Simulation summary

- Na2Cu2SSe (space group Amm2): HISS+SOC theoretical band gap 2.1 eV
- As4BeMgSn2 (space group I-42m, #121): r2SCAN0 theoretical band gap 1.8 eV
- TiMo5Ir2 (space group P-4m2): HSE06 theoretical band gap 0.0 eV
- F5S2Si (space group C2/m, #12): HSE06+D3(BJ) theoretical band gap 0.0 eV
- BaLa4O10SrZn2 (space group I422, #97): r2SCAN+D3(BJ)-ATM theoretical band gap 3.6 eV
- Cd2Hg3MgTe6 (space group P3m1, #156): TASK theoretical band gap 0.7 eV
- Cs2NaAlBr6 (space group Fm-3m): HSE06 theoretical band gap 3.8 eV
- HgZn4S4Te (space group R3m): optB88-vdW theoretical band gap 0.0 eV
- Cu2S4V (space group P-42m, #111), +0.8% biaxial strain in the (001) plane: HSE06+D3(BJ) theoretical band gap 0.0 eV
- AlAsBSb (space group Pmm2, #25), +3% uniaxial strain along [001]: LDA theoretical band gap 0.0 eV
- COS (space group R3m): HSE06+D3 theoretical band gap 6.2 eV
- Mg2GeSiAs4 (space group I-4): evGW@r2SCAN theoretical band gap 2.0 eV
- beta-beryllia, -1% uniaxial strain along [001]: r²SCAN theoretical band gap 8.1 eV [experimental value: unstrained BeO (P63mc): band gap 10.59 eV (ground-state structure, not zinc-blende)]
- LiYSe2 (space group I41/amd), on the lattice of LiYS2: HSE06 theoretical band gap 2.0 eV
- C49 zirconium disilicide, +1.5% uniaxial strain along [100]: r²SCAN theoretical band gap 0.0 eV [experimental value: unstrained ZrSi2 (Cmcm): band gap 0 eV (metallic, no gap)]
- CdMg3O6Zn2 (space group P3m1, #156): HSE06 theoretical band gap 2.0 eV
- SSe2Sn3Te3 (space group P1, #1): LDA theoretical band gap 0.0 eV
- MoAu3 (space group P63/mmc), on the lattice of MoIr3: HSEsol+SOC theoretical band gap 0.0 eV
- ordered Sc0.5Al0.5N (space group I41/amd, #141), at 4 GPa: PBEsol theoretical band gap 0.8 eV
- Mo2RhNi (space group I4/mmm): optPBE-vdW theoretical band gap 0.0 eV
- BiLaLi2Te4 (space group P2/m, #10), on the lattice of Li2YBiTe4: HSE06 theoretical band gap 1.7 eV
- Cd3Se4Sn (space group I-42m, #121): HSE06 theoretical band gap 1.6 eV
- Cd2ZnS3 (space group P63mc): r²SCAN theoretical band gap 1.8 eV
- GeHfRu4Zn2 (space group P4/mmm, #123): HSE06 theoretical band gap 0.0 eV